Simulation summary

* HBr* → Br* + H* on Si-terminated Mo₅Si₃(110): optB88-vdW//rev-vdW-DF2 (remark: the same calculation in rev-vdW-DF2 missed its lab check; no saddle was found on the path) proposed-path barrier height above the adsorbed initial state 0.00 eV, maximum energy along the proposed reaction path, relative to the gas-phase reactant -0.34 eV